Crystal, Space group, Theory, Remark, Magnetic moment per atom [μB per atom]
SrCo7Pd24, Pm-3m, r²SCAN, the magnetic order is undecided, 0.5